Simulation summary

Q: What does r2SCAN give for Al₇₂N₂₃O₇₂Sb [P3m1]?
A: The magnetic moment is 0.0 μB/atom.

Q: What does r2SCAN give for BBaS₃ [P2₁/c]?
A: The magnetic moment is 0.0 μB/atom.

Q: What does r2SCAN+rVV10 give for Pa₂S₆V [C2/m]?
A: The magnetic moment is 0.0 μB/atom.

Task: estimate the r2SCAN result for Ce₂MgSi₂ [P4/mbm] (remark: the magnetic order is undecided).
Answer: magnetic moment 0.4 μB/atom

Task: estimate the r2SCAN result for HfNi₄Pd [F4̄3m].
Answer: magnetic moment 0.2 μB/atom

Task: estimate the r2SCAN+rVV10 result for In₇La₃Pt₄ [C2/m].
Answer: magnetic moment 0.0 μB/atom

Q: What does r2SCAN+rVV10 give for NaCHN₄·H₂O [Pmma]?
A: The magnetic moment is 0.0 μB/atom.

Q: What does r2SCAN give for Re₂TaTi₆ [I4/mmm]?
A: The magnetic moment is 0.0 μB/atom.